An O atom (neighbours Zn at 1.94 Å (which has 4 O), Zn at 1.99 Å (4 O), Zn at 2.00 Å (4 O), Ga at 2.09 Å (5 O); 2.42 Å from the defect) at interstitial H (charge 0; as H on metal; nearest metals Zn at 1.7 Å, Zn at 1.7 Å, Zn at 2.4 Å, Ga at 3.0 Å and Ga at 3.3 Å) in amorphous oxide of Ga and Zn in the atomic ratio 1:5 was studied in LAK on r²SCAN geometries (remark: a learned potential made the glass; this form is never the stable one in HSE06), where its spin-up minus spin-down s-electron count in the atomic PAW sphere equals 0.003 electrons and its p spin population ρp inside the atom's PAW sphere equals 0.107 electrons.